DFT results

| Crystal | Space group | Functional | Remark | Maximum zone-center phonon frequency (no LO-TO splitting) [cm-1] |
|---|---|---|---|---|
| GaAuS₂ | I4̄2d, no. 122 | r²SCAN | without LO-TO splitting | 354 |
| InAlO3 | P21/m | r²SCAN | without LO-TO splitting | 799 |